Computed values

Within transition-state theory on r2SCAN+rVV10, one NH3 molecule in PSG with a 1:8 P:Si atomic ratio (modeled as Si$_{32}$P$_{4}$O$_{74}$) (remark: not checked against measurements; the glass is a bond-switching model; uncertain by an order of magnitude or more; a real film may be far more permeable; in some cells a lower path may be missing) is found to have a log10 of the permeability in mol/(m s Pa) (dilute gas, 200 °C, median over 5 cells) of -18.4, a log10 of the permeability in mol/(m s Pa) (dilute gas, 400 °C, median over 5 cells) of -17.7 and a log10 of the permeability in mol/(m s Pa) (dilute gas, 900 °C, median over 5 cells) of -16.9.
Within transition-state theory on r2SCAN+rVV10, one He atom in Ta$_{2}$O$_{5}$ with an amorphous structure (diffusion bottleneck of a single cell, in an Ta5O5 ring, centered 1.8 Å from the closest atom of the guest-free glass, closest contact d(He–O) = 2.06 Å) (remark: not checked against measurements; a learned potential made the glass; the barrier is only a lower bound for its path; uncertain by an order of magnitude or more; a real film may be far more permeable) is found to have a log10 of the permeability in mol/(m s Pa) (that cell's, dilute gas, 25 °C) of -32.5, a log10 of the permeability in mol/(m s Pa) (that cell's, dilute gas, 200 °C) of -25.3 and a log10 of the permeability in mol/(m s Pa) (that cell's, dilute gas, 400 °C) of -21.7.
One triplet O2 molecule in SiO$_{2}$ glass of ordinary density modelled by the bond-switching method (bottleneck aperture in one simulation box, ringed by 9 Si and 9 O atoms, centered 1.98 Å from the closest atom of the empty glass, 2.49 Å O-to-O closest contact) was studied in transition-state theory on r2SCAN+rVV10 (remark: this method missed its lab check on average over such films; the glass is a bond-switching model; the search can miss sites where the gas takes an electron or reacts; uncertain by an order of magnitude or more; this model of silica is too open, and so too permeable), where its log10 of the permeability in mol/(m s Pa) (that cell's, dilute gas, 25 °C) equals -27.6, its log10 of the permeability in mol/(m s Pa) (that cell's, dilute gas, 200 °C) equals -23.0, its log10 of the permeability in mol/(m s Pa) (that cell's, dilute gas, 400 °C) equals -20.5 and its log10 of the permeability in mol/(m s Pa) (that cell's, dilute gas, 900 °C) equals -18.0.
Within transition-state theory on r2SCAN+rVV10, one HF molecule in Si$_{4}$O$_{5}$N$_{2}$ with an amorphous structure (one simulation cell's bottleneck, Si6N3O3 ring, centered 2.16 Å from the closest atom of the pristine glass, closest contact H···N = 1.48 Å) (remark: not checked against measurements; a learned potential made the glass; for the intact gas, which may also react with the glass; uncertain by an order of magnitude or more; a real film may be far more permeable) is found to have a log10 of the permeability in mol/(m s Pa) (that cell's, dilute gas, 200 °C) of -22.3, a log10 of the permeability in mol/(m s Pa) (that cell's, dilute gas, 400 °C) of -20.3 and a log10 of the permeability in mol/(m s Pa) (that cell's, dilute gas, 900 °C) of -18.1.
One Ne atom in H-free a-SiO_xC_y with 9 at.% C (cell composition Si$_{42}$C$_{10}$O$_{64}$) was studied in transition-state theory on rev-vdW-DF2 on r2SCAN+rVV10 geometries (remark: not checked against measurements; the glass is a bond-switching model; uncertain by an order of magnitude or more; a real film may be far more permeable; in some cells the top is approximate, as no saddle converged), where its log10 of the permeability in mol/(m s Pa) (dilute gas, 25 °C, median over 5 cells) equals -19.0, its log10 of the permeability in mol/(m s Pa) (dilute gas, 200 °C, median over 5 cells) equals -17.0, its log10 of the permeability in mol/(m s Pa) (dilute gas, 400 °C, median over 5 cells) equals -16.0 and its log10 of the permeability in mol/(m s Pa) (dilute gas, 900 °C, median over 5 cells) equals -14.9.
One triplet O2 molecule in borophosphosilicate glass (BPSG) with 3 B and 2 P atoms per 14 Si atoms (Si$_{28}$B$_{6}$P$_{4}$O$_{75}$ cell) (at one cell's bottleneck, in a ring of 4 Si, 1 B, 2 P and 7 O atoms, centred 1.82 Å from the nearest atom of the undisturbed glass, closest contact O to O 2.43 Å) was studied in transition-state theory on r2SCAN+rVV10 (remark: not checked against measurements; the glass is a bond-switching model; the search can miss sites where the gas takes an electron or reacts; uncertain by an order of magnitude or more; a real film may be far more permeable), where its log10 of the permeability in mol/(m s Pa) (that cell's, dilute gas, 25 °C) equals -34.0, its log10 of the permeability in mol/(m s Pa) (that cell's, dilute gas, 200 °C) equals -27.2, its log10 of the permeability in mol/(m s Pa) (that cell's, dilute gas, 400 °C) equals -23.7 and its log10 of the permeability in mol/(m s Pa) (that cell's, dilute gas, 900 °C) equals -20.0.
Within transition-state theory on r2SCAN+rVV10, one NO molecule in FSG (SiOF) with 7 at.% F (modeled as Si$_{36}$F$_{8}$O$_{68}$) (bottleneck aperture in one simulation box, ringed by 7 Si and 7 O atoms, centered 2.09 Å from the closest atom of the empty glass, 2.61 Å O-to-O closest contact) (remark: not checked against measurements; the glass is a bond-switching model; the search can miss sites where the gas takes an electron or reacts; uncertain by an order of magnitude or more; a real film may be far more permeable) is found to have a log10 of the permeability in mol/(m s Pa) (that cell's, dilute gas, 25 °C) of -22.9, a log10 of the permeability in mol/(m s Pa) (that cell's, dilute gas, 200 °C) of -20.2, a log10 of the permeability in mol/(m s Pa) (that cell's, dilute gas, 400 °C) of -18.8 and a log10 of the permeability in mol/(m s Pa) (that cell's, dilute gas, 900 °C) of -17.2.
Within transition-state theory on r2SCAN+rVV10, one CO molecule in hydrogenated a-C containing 36 atom % H (C$_{96}$H$_{54}$ supercell) (bottleneck in one amorphous cell, ringed by 23 C atoms, centred 1.57 Å from the closest atom of the unperturbed matrix, shortest contact d(O–H) = 2.06 Å) (remark: not checked against measurements; the glass is a bond-switching model; for the intact gas, which may also react with the glass; uncertain by an order of magnitude or more; a real film may be far more permeable) is found to have a log10 of the permeability in mol/(m s Pa) (that cell's, dilute gas, 25 °C) of -44.3, a log10 of the permeability in mol/(m s Pa) (that cell's, dilute gas, 200 °C) of -33.7 and a log10 of the permeability in mol/(m s Pa) (that cell's, dilute gas, 400 °C) of -28.2.
Within transition-state theory on PBE0-D3(BJ) on r2SCAN+rVV10 geometries, one HCl molecule in organosilicate glass (SiCOH) with CH2 as a quarter of its bridges (modelled as Si32C16O48H32) (remark: not checked against measurements; the glass is a bond-switching model; uncertain by an order of magnitude or more; a real film may be far more permeable; in some cells the top is approximate, as no saddle converged, or what the saddle joins is unconfirmed, or the barrier is only a lower bound for its path, or a lower path may be missing) is found to have a log10 of the permeability in mol/(m s Pa) (dilute gas, 200 °C, median over 5 cells) of -22.2 and a log10 of the permeability in mol/(m s Pa) (dilute gas, 400 °C, median over 5 cells) of -20.0.
Within transition-state theory on r2SCAN+rVV10, one triplet O2 molecule in organosilicate glass (SiCOH) with CH3/Si = 1 (Si$_{22}$C$_{22}$O$_{33}$H$_{66}$ model) (closest guest–host pair O···H at 2.51 Å, in one cell's bottleneck centred 1.83 Å from the nearest atom of the glass without the guest) (remark: not checked against measurements; the glass is a bond-switching model; the search can miss sites where the gas takes an electron or reacts; the top is approximate, as no saddle converged; uncertain by an order of magnitude or more; a real film may be far more permeable) is found to have a log10 of the permeability in mol/(m s Pa) (that cell's, dilute gas, 25 °C) of -14.8, a log10 of the permeability in mol/(m s Pa) (that cell's, dilute gas, 200 °C) of -14.5 and a log10 of the permeability in mol/(m s Pa) (that cell's, dilute gas, 400 °C) of -14.3.
Within transition-state theory on rev-vdW-DF2 on r2SCAN+rVV10 geometries, one triplet O2 molecule in SiO$_{2}$ (amorphous, Si:OH = 6:1, model formula Si$_{36}$O$_{75}$H$_{6}$) (remark: not checked against measurements; the glass is a bond-switching model; the search can miss sites where the gas takes an electron or reacts; uncertain by an order of magnitude or more; a real film may be far more permeable) is found to have a log10 of the permeability in mol/(m s Pa) (dilute gas, 25 °C, median over 5 cells) of -27.7, a log10 of the permeability in mol/(m s Pa) (dilute gas, 200 °C, median over 5 cells) of -22.8 and a log10 of the permeability in mol/(m s Pa) (dilute gas, 400 °C, median over 5 cells) of -20.3.
One Kr atom in a-SiN:H with 20 at.% H (Si$_{44}$N$_{62}$H$_{26}$ model) (passing through the bottleneck of one cell (ring of 7 Si and 7 N), centred 1.42 Å from the nearest atom of the undeformed glass, tightest contact Kr to H at 2.19 Å) was studied in transition-state theory on r2SCAN+rVV10 (remark: not checked against measurements; the glass is a bond-switching model; bonds of the glass change; uncertain by an order of magnitude or more; a real film may be far more permeable), where its log10 of the permeability in mol/(m s Pa) (that cell's, dilute gas, 25 °C) equals -93.2, its log10 of the permeability in mol/(m s Pa) (that cell's, dilute gas, 200 °C) equals -64.0 and its log10 of the permeability in mol/(m s Pa) (that cell's, dilute gas, 400 °C) equals -49.2.
Within transition-state theory on r2SCAN on r2SCAN+rVV10 geometries, one N2 molecule in hydrogenated amorphous silicon carbonitride (SiCN:H) with 21% H (modelled as Si46N32C26H28) (remark: not checked against measurements; the glass is a bond-switching model; for the intact gas, which may also react with the glass; may be too low, as a cell with no path isn't counted; uncertain by an order of magnitude or more; a real film may be far more permeable; in some cells the gas only turns or shifts at the saddle, or the gas is partly an ion, which semilocal DFT favours, or the top is approximate, as no saddle converged) is found to have a log10 of the permeability in mol/(m s Pa) (dilute gas, 25 °C, median over 4 cells) of -55.1, a log10 of the permeability in mol/(m s Pa) (dilute gas, 200 °C, median over 4 cells) of -40.5 and a log10 of the permeability in mol/(m s Pa) (dilute gas, 400 °C, median over 4 cells) of -33.0.
Within transition-state theory on r2SCAN+rVV10, one Ne atom in TiO$_{2}$ with an amorphous structure (diffusion bottleneck of a single cell, in an Ti4O4 ring, centered 0.99 Å from the closest atom of the guest-free glass, closest contact d(Ne–O) = 2.19 Å) (remark: not checked against measurements; a learned potential made the glass; bonds of the glass change; uncertain by an order of magnitude or more; a real film may be far more permeable) is found to have a log10 of the permeability in mol/(m s Pa) (that cell's, dilute gas, 25 °C) of -54.7, a log10 of the permeability in mol/(m s Pa) (that cell's, dilute gas, 200 °C) of -39.7 and a log10 of the permeability in mol/(m s Pa) (that cell's, dilute gas, 400 °C) of -32.1.
One triplet O2 molecule in porous organosilica glass (SiCOH) with Me/Si = 2/3 (simulation cell: Si$_{27}$C$_{18}$O$_{45}$H$_{54}$) was studied in transition-state theory on rev-vdW-DF2 on r2SCAN+rVV10 geometries (remark: not checked against measurements; the glass is a bond-switching model; the search can miss sites where the gas takes an electron or reacts; may be far too high, as there is hardly a barrier; uncertain by an order of magnitude or more; a real film may be far more permeable; in some cells the top is approximate, as no saddle converged, or a lower path may be missing), where its log10 of the permeability in mol/(m s Pa) (dilute gas, 25 °C, median over 5 cells) equals -11.2, its log10 of the permeability in mol/(m s Pa) (dilute gas, 200 °C, median over 5 cells) equals -11.7 and its log10 of the permeability in mol/(m s Pa) (dilute gas, 400 °C, median over 5 cells) equals -11.8.
One Ar atom in a-SiC:H (42 at.% H, Si$_{40}$C$_{44}$H$_{60}$) was studied in transition-state theory on rev-vdW-DF2 on r2SCAN+rVV10 geometries (remark: not checked against measurements; the glass is a bond-switching model; uncertain by an order of magnitude or more; a real film may be far more permeable; in some cells the top is approximate, as no saddle converged), where its log10 of the permeability in mol/(m s Pa) (dilute gas, 25 °C, median over 5 cells) equals -52.4, its log10 of the permeability in mol/(m s Pa) (dilute gas, 200 °C, median over 5 cells) equals -38.3 and its log10 of the permeability in mol/(m s Pa) (dilute gas, 400 °C, median over 5 cells) equals -31.1.